| Formula | Symmetry | Theory | Density [g/cm³] | Mean distance to the nearest neighbour [Å] | Lattice constant a [Å] | Lattice constant b [Å] | Lattice constant c [Å] | Mean distance from the B site to its 4 nearest neighbours [Å] |
|---|---|---|---|---|---|---|---|---|
| In<sub>2</sub>BAlSb<sub>2</sub>P<sub>2</sub> | P1 | r²SCAN | 4.966 | 2.276 | 5.825 | 5.846 | 6.880 | 2.165 |